r²SCAN ΔSCF on r²SCAN+rVV10 geometries gives an N atom (bonded to N and C, and to Si of the surface) of intact adsorbed benzotriazole on uncovered (111) face of CoSi2 with a terminal silicon–cobalt–silicon trilayer (adsorbed at a surface density of 0.91 × 10¹⁴ per cm²) (remark: its lab check passed, but had no case like this) a N 1s binding energy (referenced to the Fermi level, calibrated to one measured line) of 400.01 eV.

r²SCAN ΔSCF on r²SCAN+rVV10 geometries gives an N atom (in C11H22HfN3; bonded to 2 C and Hf, and to Si of the surface; one of 2 alike) of reacted HfCp(NMe2)3 (split into C11H22HfN3 (on N and Si) and H (on N)) on β-Si3N4 (0001) surface without adsorbates (adsorbed at a surface density of 0.67 × 10¹⁴ per cm²) (remark: its lab check passed, but had no case like this; the surface is metastable, as it has a lower form; other products may be lower) a N 1s core ionization energy (relative to the vacuum level of the surface with no adsorbate, calibrated using one experimental peak) of 404.63 eV, a nitrogen 1s core-electron binding energy shift (ΔCEBE) from the same level in the substrate of 1.99 eV, a N 1s BE shift from the substrate line (initial-state part only) of 1.87 eV and a final-state contribution to the N 1s core-level shift relative to the substrate peak of 0.12 eV.

RPBE ΔSCF on r²SCAN+rVV10 geometries predicts that an N atom (bonded to C and Ta) of intact adsorbed Ta(NtBu)(NEt2)3 on clean C54 TiSi2(001) surface (adsorbed at a surface density of 0.64 × 10¹⁴ per cm²) (remark: its lab check passed, but had no case like this; the thin slab distorts; the surface is metastable, as it has a lower form; partly dissociated, with a bond stretched by over 18%; at best metastable, as a reacted form is lower; a bond of the surface opens) has a N 1s binding energy (referenced to the Fermi level, calibrated to one measured line) of 396.89 eV.

r²SCAN ΔSCF on r²SCAN+rVV10 geometries predicts that an N atom (in a molecule with no bond to the surface; bonded to H, C and Si; accepting an H bond from O) of intact adsorbed SiH2(NHtBu)2 on α-Al2O3 (0001) (hydroxylated, bridging OH: 15.3 nm⁻²) (adsorbed at a surface density of 0.73 × 10¹⁴ per cm²) (remark: its lab check passed, but had no case like this) has a N 1s core ionization energy (relative to the vacuum level of the surface with no adsorbate, calibrated using one experimental peak) of 402.89 eV.

PBEsol ΔSCF on r²SCAN+rVV10 geometries predicts that an N atom (in C10H30N5Ta; bonded to 2 C and Ta, and to Hf of the surface; N-C 1.47 Å, N-Ta 2.32 Å, N-surface Hf 2.16 Å) of reacted Ta(NMe2)5 (split into C8H24N4Ta (on Hf and O) and C2H6N (on Hf)) on bare (001) surface of monoclinic HfO2 (adsorbed at a surface density of 0.95 × 10¹⁴ per cm²) (remark: its lab check passed, but had no case like this; the surface is metastable, as it has a lower form; includes a rearrangement of the slab; other products may be lower) has a N 1s core ionization energy (relative to the vacuum level of the surface with no adsorbate, calibrated using one experimental peak) of 403.71 eV.

r²SCAN ΔSCF on r²SCAN+rVV10 geometries predicts that an N atom (bonded to 2 H and N, and to Ti of the surface) of intact adsorbed N2H4 on clean anatase TiO2(101) (adsorbed at a surface density of 0.86 × 10¹⁴ per cm²) has a N 1s core ionization energy (relative to the vacuum level of the surface with no adsorbate, calibrated using one experimental peak) of 406.18 eV.

r²SCAN ΔSCF on r²SCAN+rVV10 geometries predicts that an N atom (in C6H18N3Zr; bonded to 2 C and Zr; accepting an H bond from N; one of 3 alike) of the adsorbed product of the step N-H* + Zr(NMe2)4 → N-Zr(NMe2)3* + HNMe2 on TiN(111) with a complete NH monolayer at the would-be N positions (adsorbed at a surface density of 1.08 × 10¹⁴ per cm²) (remark: its lab check passed, but had no case like this; an idealized termination; the product may have lower forms; the hole is probably overscreened in this small cell) has a N 1s binding energy (referenced to the Fermi level, calibrated to one measured line) of 398.02 eV, a nitrogen 1s core-electron binding energy shift (ΔCEBE) from the same level in the substrate of 0.80 eV and a final-state contribution to the N 1s core-level shift relative to the substrate peak of 1.64 eV.

PBEsol ΔSCF on r²SCAN+rVV10 geometries gives an N atom (bonded to 2 C and Si, and to Ir of the surface) of intact adsorbed SiH3(NMe2) on Ir(111), with a quarter layer of O in fcc hollows (2×2) (coverage 0.98 per nm²) (remark: its lab check passed, but had no case like this; at best metastable, as a reacted form is lower) a N 1s binding energy (referenced to the Fermi level, calibrated to one measured line) of 399.26 eV.